Computed values

At the revTPSS level, Ta2NbW5C2N6 (I4mm) (remark: doubtful: it includes the strain energy of another functional's geometry) shows a formation energy referenced to the P4mm phases of TaNb₃CN₃ and TaW₃CN₃ of 0.608 meV per atom. At the LDA level, C₂N₆Nb₅Ta₂W (I4mm, #107) (remark: doubtful: the cell and its end members may not have kept one structure) shows a formation energy referenced to the P4mm phases of TaNb₃CN₃ and TaW₃CN₃ of 20.68 meV per atom.